DFT results

technetium tetrabromide in #61 by r2SCAN+rVV10 → Tc 4d orbital occupancy per atom 5.4, normalized first moment of the occupied Tc 4d projected density of states about the VBM -2.81 eV, Br 4p orbital occupancy per atom 5.2, normalized first moment of the occupied Br 4p projected density of states about the VBM -2.27 eV
barium silver antimonide Ba2AgSb2 in #12 by r2SCAN+rVV10 → Sb 5p orbital occupancy per atom 4.5, normalized first moment of the occupied Sb 5p projected density of states about EF -2.23 eV
C15H13N5O2 in #7 by r2SCAN+rVV10 → N 2p orbital occupancy per atom 3.3, normalized first moment of the occupied N 2p projected density of states about the VBM -5.46 eV
calcium platinum indium silicide CaPt2InSi in #129 by r²SCAN → Si 3p orbital occupancy per atom 3.0, normalized first moment of the occupied Si 3p projected density of states about EF -4.34 eV
MnSc2GeSi in #12 by r²SCAN → Sc 3d orbital occupancy per atom 1.9, normalized first moment of the occupied Sc 3d projected density of states about EF -1.98 eV, Mn 3d orbital occupancy per atom 5.7, normalized first moment of the occupied Mn 3d projected density of states about EF -2.82 eV, Ge 4s orbital occupancy per atom 1.4, normalized first moment of the occupied Ge 4s projected density of states about EF -9.05 eV
TiNb3Ga4 in Pmn21 by r²SCAN → Ti 3d orbital occupancy per atom 2.9, normalized first moment of the occupied Ti 3d projected density of states about EF -1.38 eV, Nb 4d orbital occupancy per atom 4.3, normalized first moment of the occupied Nb 4d projected density of states about EF -2.27 eV, Ga 4s orbital occupancy per atom 1.0, normalized first moment of the occupied Ga 4s projected density of states about EF -7.16 eV
tantalum vanadium gallium carbide TaVGaC in #187 by r²SCAN → Ga 4p orbital occupancy per atom 2.2, normalized first moment of the occupied Ga 4p projected density of states about EF -3.44 eV, C 2p orbital occupancy per atom 3.3, normalized first moment of the occupied C 2p projected density of states about EF -4.91 eV
C19H13ClF2N2O2 in P-1 by r2SCAN+rVV10 → N 2p orbital occupancy per atom 3.6, normalized first moment of the occupied N 2p projected density of states about the VBM -5.43 eV, Cl 3p orbital occupancy per atom 5.0, normalized first moment of the occupied Cl 3p projected density of states about the VBM -3.78 eV, F 2p orbital occupancy per atom 5.3, normalized first moment of the occupied F 2p projected density of states about the VBM -6.46 eV
intermetallic Y4MnSn8 in #25 by r²SCAN → Y 4d orbital occupancy per atom 2.2, normalized first moment of the occupied Y 4d projected density of states about EF -2.18 eV, Mn 3d orbital occupancy per atom 5.7, normalized first moment of the occupied Mn 3d projected density of states about EF -3.15 eV, Sn 5s orbital occupancy per atom 1.4, normalized first moment of the occupied Sn 5s projected density of states about EF -7.41 eV
lanthanum nickel silicide LaNi9Si2 in #141 by r²SCAN → Si 3p orbital occupancy per atom 3.1, normalized first moment of the occupied Si 3p projected density of states about EF -4.75 eV
Y6MnSi2S14 in P3 by r²SCAN → Y 4d orbital occupancy per atom 1.7, Mn 3d orbital occupancy per atom 5.3, normalized first moment of the occupied Mn 3d projected density of states about the VBM -2.65 eV, Si 3p orbital occupancy per atom 2.2, S 3p orbital occupancy per atom 4.7, normalized first moment of the occupied S 3p projected density of states about the VBM -3.04 eV
silver magnesium fluoride AgMgF3 in #62 by r²SCAN → Ag 4d orbital occupancy per atom 10, normalized first moment of the occupied Ag 4d projected density of states about the VBM -0.44 eV, F 2p orbital occupancy per atom 5.8, normalized first moment of the occupied F 2p projected density of states about the VBM -3.55 eV
uranium osmium germanide U4Os7Ge6 in #229 by r²SCAN → Ge 4s orbital occupancy per atom 1.2, normalized first moment of the occupied Ge 4s projected density of states about EF -9.43 eV, Ge 4p orbital occupancy per atom 2.6, normalized first moment of the occupied Ge 4p projected density of states about EF -3.78 eV
lanthanum rhodium silicide LaRh2Si2 in #129 by r²SCAN → Si 3p orbital occupancy per atom 2.7, normalized first moment of the occupied Si 3p projected density of states about EF -3.54 eV
lanthanum rhodium phosphide LaRhP in #198 by r²SCAN → La 5d orbital occupancy per atom 2.1, normalized first moment of the occupied La 5d projected density of states about EF -2.55 eV, La 4f orbital occupancy per atom 0.2, normalized first moment of the occupied La 4f projected density of states about EF -1.96 eV, Rh 4d orbital occupancy per atom 8.4, normalized first moment of the occupied Rh 4d projected density of states about EF -2.80 eV
thallium(I) phosphate in #173 by r²SCAN → O 2p orbital occupancy per atom 5.0, normalized first moment of the occupied O 2p projected density of states about the VBM -3.20 eV
barium scandium molybdenum oxide Ba3Sc2MoO9 in #164 by r²SCAN → Ba 5p orbital occupancy per atom 5.9, normalized first moment of the occupied Ba 5p projected density of states about the VBM -10.57 eV, Sc 3d orbital occupancy per atom 1.3, normalized first moment of the occupied Sc 3d projected density of states about the VBM -2.16 eV, Mo 4d orbital occupancy per atom 3.4, normalized first moment of the occupied Mo 4d projected density of states about the VBM -4.35 eV
intermetallic YbAu3Al7 in #167 by r²SCAN → Al 3p orbital occupancy per atom 2.2, normalized first moment of the occupied Al 3p projected density of states about EF -3.74 eV
KCaNiCl6 in C2 by r2SCAN+U+rVV10 → K 3p orbital occupancy per atom 6.0, normalized first moment of the occupied K 3p projected density of states about the VBM -11.26 eV, Ni 3d orbital occupancy per atom 8.2, normalized first moment of the occupied Ni 3d projected density of states about the VBM -3.24 eV, Cl 3p orbital occupancy per atom 5.6, normalized first moment of the occupied Cl 3p projected density of states about the VBM -1.37 eV
lithium barium phosphate in #159 by r²SCAN → Ba 5p orbital occupancy per atom 5.9, normalized first moment of the occupied Ba 5p projected density of states about the VBM -10.40 eV, P 3p orbital occupancy per atom 1.1, normalized first moment of the occupied P 3p projected density of states about the VBM -4.57 eV, O 2p orbital occupancy per atom 5.2, normalized first moment of the occupied O 2p projected density of states about the VBM -2.28 eV
intermetallic ScGa3 in #166 by r²SCAN → Sc 3d orbital occupancy per atom 2.1, normalized first moment of the occupied Sc 3d projected density of states about EF -2.24 eV, Ga 4s orbital occupancy per atom 1.1, normalized first moment of the occupied Ga 4s projected density of states about EF -6.42 eV, Ga 4p orbital occupancy per atom 2.1, normalized first moment of the occupied Ga 4p projected density of states about EF -3.92 eV
titanium nickel germanide TiNi5Ge in #123 by r²SCAN → Ge 4p orbital occupancy per atom 3.3, normalized first moment of the occupied Ge 4p projected density of states about EF -4.52 eV
Ti5Co4In in P4/mmm by r²SCAN → Ti 3d orbital occupancy per atom 2.9, normalized first moment of the occupied Ti 3d projected density of states about EF -2.10 eV, Co 3d orbital occupancy per atom 7.8, normalized first moment of the occupied Co 3d projected density of states about EF -2.64 eV, In 5s orbital occupancy per atom 1.1, normalized first moment of the occupied In 5s projected density of states about EF -6.21 eV
C7H9NO2S in P1 by r2SCAN+rVV10 → N 2p orbital occupancy per atom 4.3, normalized first moment of the occupied N 2p projected density of states about the VBM -4.55 eV, S 3p orbital occupancy per atom 1.5, normalized first moment of the occupied S 3p projected density of states about the VBM -6.85 eV